Computed values

Within Boltzmann equation in r2SCAN, Ga2 Ge2 S5 in Pna2<sub>1</sub> is found to have a share of the lattice thermal conductivity that is tunnelling between modes at 300 K by the Boltzmann equation in r2SCAN of 5.13 %, a ratio of the lattice thermal conductivity in r2SCAN at 300 K in the best direction to that in the worst of 1.49, a lattice thermal conductivity in r2SCAN at 300 K in the worst direction of 2.38 W/(m K), a mean width of the phonons, as a share of their frequency, in r2SCAN at 300 K of 1.1 % and a mean lattice thermal conductivity at 300 K by the Boltzmann equation in r2SCAN of 3.05 W/(m K). Within Boltzmann equation in r2SCAN+rVV10, Ba3 O1 Sb3 Ta1 in Pnma is found to have a share of the lattice thermal conductivity that is tunnelling between modes at 300 K by the Boltzmann equation in r2SCAN of 7.23 %, a ratio of the best direction's lattice thermal conductivity to the worst's at 300 K by the Boltzmann equation in r2SCAN of 2.54, a lattice thermal conductivity in its worst direction at 300 K by the Boltzmann equation in r2SCAN of 0.94 W/(m K), a mean width of the phonons, as a share of their frequency, at 300 K by the Boltzmann equation in r2SCAN of 1.64 % and a mean lattice thermal conductivity at 300 K by the Boltzmann equation in r2SCAN of 1.71 W/(m K). Within Boltzmann equation in r2SCAN, S1 Se4 Zn5 in R3m is found to have a share of the lattice thermal conductivity that is tunnelling between modes at 300 K by the Boltzmann equation in r2SCAN of 1.21 %, a ratio of the best direction's lattice thermal conductivity to the worst's at 300 K by the Boltzmann equation in r2SCAN of 1.18, a lattice thermal conductivity in its worst direction at 300 K by the Boltzmann equation in r2SCAN of 13.30 W/(m K), a mean width of the phonons, as a share of their frequency, at 300 K by the Boltzmann equation in r2SCAN of 1.31 %, a mean lattice thermal conductivity at 300 K by the Boltzmann equation in r2SCAN of 14.91 W/(m K) and a mean lattice thermal conductivity in r2SCAN at 300 K in grains of 20 nm of 3.03 W/(m K). O4 Y2 in C2/m was studied in Boltzmann equation in r2SCAN, where its share of the lattice thermal conductivity that is tunnelling between modes at 300 K by the Boltzmann equation in r2SCAN equals 1.00 %, its ratio of the lattice thermal conductivity in r2SCAN at 300 K in the best direction to that in the worst equals 1.21, its lattice thermal conductivity in r2SCAN at 300 K in the worst direction equals 15.47 W/(m K), its mean width of the phonons, as a share of their frequency, in r2SCAN at 300 K equals 1.2 % and its mean lattice thermal conductivity at 300 K by the Boltzmann equation in r2SCAN equals 17.48 W/(m K).